Computed values

SnO2 (P42/nmc) was studied in PBEsol, where its orientationally averaged effective hole mass (harmonic average) equals 1.060 mₑ. Within PBEsol, TiGeSi2N4O2 (P1) (+2% uniaxial deformation along [010]) is found to have a volume of 13.7 Å3/atom.